| crystal | space group | case | theory | result |
|---|---|---|---|---|
| rhombohedral RbNaSn2Cl6 (rubidium sodium tin chloride) | R3, No. 146 | using the KNaSn2Cl6 cell parameters | DFT (r2SCAN) | avg. NN distance rNN 2.681 Å; average distance from the Rb site to its 6 nearest neighbors 3.285 Å |
| rhombohedral ThOHBr | R-3m, No. 166 | using the ThOHCl cell parameters | r²SCAN+D3(BJ) | avg. NN distance rNN 2.457 Å; average distance from the Br site to its 7 nearest neighbors 3.036 Å |
| tetragonal intermetallic Sc2CoIn | P4/mmm, No. 123 | (100) in-plane biaxial strain of -1.5%, no out-of-plane cell relaxation | DFT (r2SCAN) | avg. NN distance rNN 2.819 Å; minimum first-shell distance around Sc 2.740 Å; longest Sc–X distance (X = first-shell neighbor) 3.278 Å |
| YNiB2 | Amm2 | on the lattice of YNiC2 | DFT (r2SCAN) | avg. NN distance rNN 1.903 Å; mean first-shell distance at the B site 1.563 Å |
| tetragonal intermetallic MgZrZn | P4/nmm, No. 129 | (001) in-plane biaxial strain of +3.6%, no out-of-plane cell relaxation | DFT (r2SCAN) | avg. NN distance rNN 2.915 Å; minimum first-shell distance around Zr 2.984 Å; longest Zr–X distance (X = first-shell neighbor) 3.247 Å |
| monoclinic CdTlGaSe2Te2 | C2, No. 5 | using the CdInGaSe2Te2 cell parameters | DFT (r2SCAN) | avg. NN distance rNN 2.555 Å; average distance from the Tl site to its 4 nearest neighbors 2.775 Å |
| cubic intermetallic ScIr3 | Pm-3m, No. 221 | using the VIr3 cell parameters | DFT (r2SCAN) | avg. NN distance rNN 2.698 Å; average distance from the Sc site to its 12 nearest neighbors 2.698 Å |
| orthorhombic FeSeS | Pmn2_1, No. 31 | +1.5% [010]/[001] shear strain | DFT (r2SCAN) | avg. NN distance rNN 2.269 Å; minimum first-shell distance around S 2.218 Å; longest S–X distance (X = first-shell neighbor) 2.396 Å |